[PET-OMat-S (machine-learned potential)] SnGe2 in P3m1, #156, neutral tin vacancy (V_Sn) (site 2 of 2), 24-atom host supercell, Ge-rich regime: energy of formation = 2.39 eV
[r2SCAN] ZrTi2GeO8 in Pm, #6, neutral germanium antisite on the titanium site (Ge_Ti) (site 2 of 2), 24-atom supercell, referenced to the pure elements: energy of formation = 4.80 eV
[PBE+D3(BJ)] W3MoS5Se3 in P3m1, #156, neutral copper in an interstitial position (Cu_i), 36-atom supercell, referenced to the pure elements (remark: doubtful): energy of formation = 1.24 eV
[PBEsol] nickel oxide in P4_2/mmc, #131, neutral oxygen vacancy (V_O), 32-atom host supercell, O-rich regime: energy of formation = 3.44 eV